At the r²SCAN level, an O atom (bonded to 4 Zn; 3.94 Å from the defect) at an O vacancy holding one H (charge +1; as H on metal; the missing O was bonded to 1 Ga and 3 Zn; nearest metals Zn at 1.9 Å, Ga at 2.0 Å, Zn at 2.0 Å, Zn at 2.4 Å and Zn at 3.1 Å) in amorphous Ga-Zn oxide (Ga:Zn = 1:5) (remark: such values missed their lab check; a learned potential made the glass) shows a ¹⁷O NMR quadrupolar coupling parameter C_Q of 2.22 MHz and an asymmetry η_Q of the quadrupole coupling tensor of 0.65.

At the r²SCAN level, an O atom (bonded to 2 In and 1 Ga; 3.37 Å from the defect) at interstitial H (charge -1; as a hydroxyl; nearest metals Ga at 2.4 Å, Ga at 2.5 Å, Ga at 2.6 Å, Ga at 2.6 Å and In at 2.8 Å) in indium gallium oxide (amorphous, 1 In per 2 Ga) (remark: such values missed their lab check; a learned potential made the glass; metals trap two of the electrons, and in HSE06 such forms are almost never as stable as charge +1; includes a lasting rearrangement of the glass) shows a ¹⁷O NMR quadrupolar coupling parameter C_Q of 3.79 MHz and an asymmetry η_Q of the quadrupole coupling tensor of 0.32.

According to HSE06 on r2SCAN geometries, an O atom (bonded to 3 In and 1 Ga; 2.76 Å from the defect) at interstitial H (charge -1; as a hydroxyl; nearest metals Zn at 2.4 Å, Ga at 2.4 Å, In at 2.6 Å, In at 2.8 Å and Zn at 3.0 Å) in amorphous In-Ga-Zn oxide (In:Ga:Zn = 2:1:3) (remark: such values missed their lab check; a learned potential made the glass; metals trap two of the electrons, and in HSE06 such forms are almost never as stable as charge +1) has a ¹⁷O NMR quadrupolar coupling parameter C_Q of -3.09 MHz.

According to HSE06 on r2SCAN geometries, an O atom (bonded to 2 In and 1 Ga at 1.86 to 2.18 Å) in amorphous multicomponent oxide with In, Ga and Zn cations in a mole ratio of 3:2:1 (no defects, quench #5) (remark: such values missed their lab check; a learned potential made the glass) has a ¹⁷O NMR quadrupolar coupling parameter C_Q of 3.03 MHz.

According to LAK on r2SCAN geometries, an O atom (bonded to 3 In; to 4 In without the defect; 3.45 Å from the defect) at an O vacancy holding one H (charge +1; as H on metal; the missing O was bonded to 2 In and 1 Zn; nearest metals Zn at 1.9 Å, In at 2.2 Å, In at 2.5 Å, Zn at 3.2 Å and In at 3.2 Å) in indium zinc oxide (amorphous, 5 In per 1 Zn) (remark: such values missed their lab check; a learned potential made the glass) has a ¹⁷O NMR quadrupolar coupling parameter C_Q of 4.28 MHz.

According to LAK on r2SCAN geometries, an O atom (bonded to 1 In, 2 Ga and 1 Zn; 3.13 Å from the defect) at an O vacancy holding one H (charge -1; as H on metal; the missing O was bonded to 2 Ga and 1 Zn; nearest metals Ga at 1.5 Å, Ga at 1.5 Å, Zn at 2.0 Å, Zn at 3.8 Å and In at 3.8 Å) in amorphous form of InGaZnO₄ (remark: such values missed their lab check; a learned potential made the glass; metals trap two of the electrons, and in HSE06 such forms are almost never as stable as charge +1) has a ¹⁷O NMR quadrupolar coupling parameter C_Q of 2.09 MHz.

According to LAK on r2SCAN geometries, an O atom (bonded to 2 In and 2 Zn; 3.79 Å from the defect) at interstitial H (charge -1; as a hydroxyl; nearest metals In at 2.6 Å, Zn at 2.6 Å, Zn at 2.6 Å, In at 2.7 Å and In at 2.8 Å) in amorphous In-Ga-Zn oxide (In:Ga:Zn = 2:1:2) (remark: such values missed their lab check; a learned potential made the glass; it may ionize in a larger cell; metals trap two of the electrons, and in HSE06 such forms are almost never as stable as charge +1) has a ¹⁷O NMR quadrupolar coupling parameter C_Q of 1.79 MHz.

According to HSE06 on r2SCAN geometries, an O atom (bonded to 2 In and 2 Zn at 1.97 to 2.27 Å) in amorphous multicomponent oxide with In, Ga and Zn cations in a mole ratio of 5:1:3 (no defects, quench #6) (remark: such values missed their lab check; a learned potential made the glass) has a ¹⁷O NMR quadrupolar coupling parameter C_Q of 2.60 MHz.

At the r²SCAN level, an O atom (bonded to 1 Ga and 3 Zn; 3.39 Å from the defect) at an O vacancy holding one H (charge -1; as H on metal; the missing O was bonded to 4 Zn; nearest metals Zn at 1.6 Å, Zn at 1.8 Å, Zn at 1.8 Å, Zn at 2.3 Å and Zn at 3.1 Å) in amorphous multicomponent oxide with In, Ga and Zn cations in a mole ratio of 1:3:6 (remark: such values missed their lab check; a learned potential made the glass; metals trap two of the electrons, and in HSE06 such forms are almost never as stable as charge +1) shows a ¹⁷O NMR quadrupolar coupling parameter C_Q of 2.57 MHz and an asymmetry η_Q of the quadrupole coupling tensor of 0.41.

According to LAK on r2SCAN geometries, an O atom (bonded to 2 In and 2 Zn; 2.78 Å from the defect) at an O vacancy holding one H (charge -1; as H on metal; the missing O was bonded to 2 In and 2 Zn; nearest metals In at 1.9 Å, Zn at 2.1 Å, Zn at 2.1 Å, In at 2.2 Å and Zn at 3.5 Å) in indium zinc oxide (amorphous, 1 In per 2 Zn) (remark: such values missed their lab check; a learned potential made the glass; it may ionize in a larger cell; metals trap two of the electrons, and in HSE06 such forms are almost never as stable as charge +1) has a ¹⁷O NMR quadrupolar coupling parameter C_Q of 3.72 MHz.

At the r²SCAN level, an O atom (bonded to 2 In and 1 Ga; 2.59 Å from the defect) at interstitial H (charge -1; as a hydroxyl; nearest metals In at 2.5 Å, Ga at 2.7 Å, In at 2.8 Å, In at 2.8 Å and In at 3.1 Å) in indium gallium oxide (amorphous, 3 In per 1 Ga) (remark: such values missed their lab check; a learned potential made the glass; metals trap two of the electrons, and in HSE06 such forms are almost never as stable as charge +1) shows a ¹⁷O NMR quadrupolar coupling parameter C_Q of 4.95 MHz and an asymmetry η_Q of the quadrupole coupling tensor of 0.77.

According to LAK on r2SCAN geometries, an O atom (bonded to 3 Ga and 1 Zn; 3.43 Å from the defect) at interstitial H (charge +1; as a hydroxyl; nearest metals Ga at 2.3 Å, Zn at 2.4 Å, Zn at 2.8 Å, Ga at 3.0 Å and Ga at 3.3 Å) in gallium zinc oxide (amorphous, 5 Ga per 1 Zn) (remark: such values missed their lab check; a learned potential made the glass) has a ¹⁷O NMR quadrupolar coupling parameter C_Q of 3.66 MHz.

According to r²SCAN, an O atom (bonded to 1 In and 2 Ga; to 2 In and 2 Ga without the defect; 2.84 Å from the defect) at interstitial H (charge -1; as a hydroxyl; nearest metals Ga at 2.4 Å, Ga at 2.5 Å, In at 2.5 Å, Ga at 3.3 Å and Ga at 3.5 Å) in amorphous In-Ga-Zn oxide (In:Ga:Zn = 1:4:1) (remark: such values missed their lab check; a learned potential made the glass; the structure isn't a minimum in HSE06; metals trap two of the electrons, and in HSE06 such forms are almost never as stable as charge +1; includes a lasting rearrangement of the glass) has a ¹⁷O NMR quadrupolar coupling parameter C_Q of 6.16 MHz and an asymmetry η_Q of the quadrupole coupling tensor of 0.14.

According to LAK on r2SCAN geometries, an O atom (bonded to 1 Ga and 3 Zn; 2.88 Å from the defect) at an O vacancy holding one H (charge +1; as H on metal; the missing O was bonded to 2 Ga and 1 Zn; nearest metals Zn at 1.9 Å, Ga at 2.0 Å, Ga at 2.4 Å, Zn at 3.2 Å and Ga at 3.3 Å) in amorphous Ga-Zn oxide (Ga:Zn = 1:2) (remark: such values missed their lab check; a learned potential made the glass) has a ¹⁷O NMR quadrupolar coupling parameter C_Q of -2.55 MHz.

According to r²SCAN, an O atom (bonded to 3 In; 2.75 Å from the defect) at an O vacancy (charge +2; the missing O was bonded to 3 In; nearest metals In at 2.3 Å, In at 2.4 Å, In at 2.8 Å, In at 3.6 Å and In at 3.6 Å) in amorphous In-Ga-Zn oxide (In:Ga:Zn = 4:1:1) (remark: such values missed their lab check; a learned potential made the glass; includes a lasting rearrangement of the glass) has a ¹⁷O NMR quadrupolar coupling parameter C_Q of 4.56 MHz and an asymmetry η_Q of the quadrupole coupling tensor of 0.67.

At the r²SCAN level, an O atom (bonded to 1 Ga and 2 Zn; 3.62 Å from the defect) at interstitial H (charge -1; as a hydroxyl; nearest metals Zn at 2.4 Å, Zn at 2.5 Å, Ga at 2.6 Å, Ga at 2.8 Å and Zn at 3.0 Å) in gallium zinc oxide (amorphous, 1 Ga per 1 Zn) (remark: such values missed their lab check; a learned potential made the glass; metals trap two of the electrons; includes a lasting rearrangement of the glass; the sign means little, as η is near 1) shows a ¹⁷O NMR quadrupolar coupling parameter C_Q of 4.82 MHz and an asymmetry η_Q of the quadrupole coupling tensor of 0.92.

According to r²SCAN, an O atom (bonded to 3 In at 2.05 to 2.09 Å) in amorphous In-Zn oxide (In:Zn = 2:1) (defect-free, quenched sample 7) (remark: such values missed their lab check; a learned potential made the glass) has a ¹⁷O NMR quadrupolar coupling parameter C_Q of 3.00 MHz and an asymmetry η_Q of the quadrupole coupling tensor of 0.62.

According to r²SCAN, an O atom (bonded to 3 Ga; 2.64 Å from the defect) at interstitial H (charge +1; as a hydroxyl; nearest metals Zn at 2.3 Å, Ga at 2.3 Å, Zn at 2.8 Å, Ga at 2.9 Å and Ga at 3.0 Å) in amorphous In-Ga-Zn oxide (In:Ga:Zn = 1:3:2) (remark: such values missed their lab check; a learned potential made the glass; includes a lasting rearrangement of the glass) has a ¹⁷O NMR quadrupolar coupling parameter C_Q of 3.68 MHz and an asymmetry η_Q of the quadrupole coupling tensor of 0.73.

At the HSE06 on r2SCAN geometries level, an O atom (bonded to 2 Ga and 2 Zn; 3.35 Å from the defect) at interstitial H (charge +1; as a hydroxyl; nearest metals Ga at 2.3 Å, Ga at 2.5 Å, Ga at 2.5 Å, Ga at 2.7 Å and Zn at 2.8 Å) in amorphous Ga-Zn oxide (Ga:Zn = 2:1) (remark: such values missed their lab check; a learned potential made the glass; includes a lasting rearrangement of the glass) shows a ¹⁷O NMR quadrupolar coupling parameter C_Q of -3.20 MHz.

At the r²SCAN level, an O atom (bonded to 2 In and 2 Ga at 1.94 to 2.24 Å) in amorphous multicomponent oxide with In, Ga and Zn cations in a mole ratio of 3:1:1 (no defects, quench #7) (remark: such values missed their lab check; a learned potential made the glass) shows a ¹⁷O NMR quadrupolar coupling parameter C_Q of 1.69 MHz and an asymmetry η_Q of the quadrupole coupling tensor of 0.54.

According to r²SCAN, an O atom (bonded to 3 Ga at 1.85 to 1.97 Å) in amorphous form of Ga₂O₃ (no defects, quench #6) (remark: such values missed their lab check; a learned potential made the glass; the sign means little, as η is near 1) has a ¹⁷O NMR quadrupolar coupling parameter C_Q of 3.78 MHz and an asymmetry η_Q of the quadrupole coupling tensor of 0.99.

At the LAK on r2SCAN geometries level, an O atom (bonded to 1 In and 2 Ga; 2.31 Å from the defect) at interstitial H (charge -1; as a hydroxyl; nearest metals Ga at 2.5 Å, In at 2.7 Å, Ga at 2.7 Å, Ga at 2.9 Å and Ga at 2.9 Å) in amorphous In-Ga oxide (In:Ga = 1:5) (remark: such values missed their lab check; a learned potential made the glass; metals trap two of the electrons, and in HSE06 such forms are almost never as stable as charge +1) shows a ¹⁷O NMR quadrupolar coupling parameter C_Q of 5.02 MHz.

According to HSE06 on r2SCAN geometries, an O atom (bonded to 2 In and 1 Ga; 3.49 Å from the defect) at an O vacancy (charge 0; the missing O was bonded to 1 In, 1 Ga and 2 Zn; nearest metals Ga at 1.6 Å, In at 1.6 Å, Zn at 2.7 Å, Zn at 2.9 Å and Ga at 3.1 Å) in amorphous In-Ga-Zn oxide (In:Ga:Zn = 1:1:2) (remark: such values missed their lab check; a learned potential made the glass; the sign means little, as η is near 1) has a ¹⁷O NMR quadrupolar coupling parameter C_Q of 4.39 MHz.

According to HSE06 on r2SCAN geometries, an O atom (bonded to 2 In and 2 Zn at 1.92 to 2.21 Å) in amorphous multicomponent oxide with In, Ga and Zn cations in a mole ratio of 1:1:4 (no defects, quench #6) (remark: such values missed their lab check; a learned potential made the glass) has a ¹⁷O NMR quadrupolar coupling parameter C_Q of 2.02 MHz.